Simulation summary

Compound  Symmetry  System  Method  Remark  Result
GaAl7N8  Cm, no. 8  nickel interstitial defect, atomically ordered alloy  HSE06  a lower state may be missing; less sure for a partly filled d or f shell; the host's gap may be too narrow; this method missed its lab check  (+/2+) defect level above the top of the valence band 1.82 eV; (+/2+) defect level below the bottom of the conduction band 3.41 eV; (0/+) defect level above the top of the valence band 2.89 eV; (0/+) defect level below the bottom of the conduction band 2.34 eV
Pd substituting for Mo in free-standing monolayer 2H-MoSe2  -  -  rev-vdW-DF2  such values missed their lab check  (0/+) defect level above the top of the valence band 0.17 eV; (0/+) defect level below the bottom of the conduction band 1.32 eV; vacuum-referenced (+1/0) charge transition level -5.36 eV; (−/0) defect level above the top of the valence band 0.99 eV; (−/0) defect level below the bottom of the conduction band 0.50 eV; vacuum-referenced (0/-1) charge transition level -4.54 eV